Simulation summary

| Crystal | Space group | System | Method | Result | expt. |
|---|---|---|---|---|---|
| Rb2KInI4 | P2/m | - | GGA-PBEsol | Hill-averaged shear modulus G_H 5.69 GPa; Hill Young's modulus E_H 14.91 GPa; ν (Hill average) 0.309; longitudinal acoustic velocity (polycrystalline average) 2.313 km s⁻¹; polycrystalline shear wave velocity 1.216 km s⁻¹ | - |
| InGaSTe | P-3m1 | - | DFT-LDA | Hill-averaged shear modulus G_H 16.29 GPa; Hill Young's modulus E_H 41.52 GPa; c11 67.51 GPa; c12 25.40 GPa; c13 15.98 GPa; c33 39.48 GPa | - |
| Zr5V | C2/m | - | MACE-MPA-0 (machine-learned potential) | Hill-averaged shear modulus G_H 26.18 GPa; Hill Young's modulus E_H 71.21 GPa; ν (Hill average) 0.360; longitudinal acoustic velocity (polycrystalline average) 4.308 km s⁻¹; polycrystalline shear wave velocity 2.014 km s⁻¹; θ_D from elastic constants 241.9 K | - |
| MoPt2Al | P4/mmm | - | MACE-MPA-0 (machine-learned potential) | Hill-averaged shear modulus G_H 83.74 GPa; Hill Young's modulus E_H 223.6 GPa; c11 323.9 GPa; c12 191.9 GPa; c13 190.8 GPa; c33 256.1 GPa | - |
| ZrO2 | P42/nmc | at p = 10 GPa | r²SCAN | Hill-averaged shear modulus G_H 102.6 GPa; Hill Young's modulus E_H 269.7 GPa; c11 441.6 GPa; c12 266.3 GPa; c13 100.4 GPa | ZrO2 (monoclinic, P21/c) at ambient pressure: shear modulus 96 GPa (polycrystal, 298 K); ZrO2 (tetragonal, P42/nmc) at ambient pressure: Young's modulus 210 GPa (ceramic, approximate value, Y2O3-stabilised) |
| RbKNa2SeS | Imm2 | - | SevenNet-0 (machine-learned potential) | Hill-averaged shear modulus G_H 9.64 GPa; Hill Young's modulus E_H 24.82 GPa; maximum zone-centre phonon frequency ω_max of the modelled cell 195.7 cm-1; ΔH_mix relative to RbKNa2Se2 (P4mm) and RbKNa2S2 (P4mm) 3.002 meV per atom; ν (Hill average) 0.287; longitudinal acoustic velocity (polycrystalline average) 3.494 km s⁻¹ | - |
| Co3PtAl4 | R3 | - | PET-OMat-S (machine-learned potential) | Hill-averaged shear modulus G_H 71.14 GPa; Hill Young's modulus E_H 186.1 GPa; maximum zone-centre phonon frequency ω_max of the modelled cell 393.4 cm-1; ΔH_mix relative to PtAl (P213) and CoAl (P213) 7.321 meV per atom; ν (Hill average) 0.308; longitudinal acoustic velocity (polycrystalline average) 5.758 km s⁻¹ | - |
| Ru2PtNi | Cmmm | - | MACE-MPA-0 (machine-learned potential) | Hill-averaged shear modulus G_H 134.3 GPa; Hill Young's modulus E_H 347.4 GPa; ν (Hill average) 0.293; longitudinal acoustic velocity (polycrystalline average) 5.768 km s⁻¹; polycrystalline shear wave velocity 3.120 km s⁻¹; θ_D from elastic constants 433.1 K | - |